Calculated properties

| Formula | System | Method | Average Mg-N bond distance [Å] | Shortest intermolecular C···H distance [Å] | Closest approach of hydrogen atoms in different molecules [Å] | Closest approach of carbon atoms in different molecules [Å] |
|---|---|---|---|---|---|---|
| solid Mg(C13H25N2)2 (C13H25N2 has SMILES CC(=CC(C)=NC(C)(C)C)[N-]C(C)(C)C) | molecular solid, P21/c, 4 f.u. per primitive cell | rev-vdW-DF2 | 2.101 | 2.66 | 2.13 | 3.44 |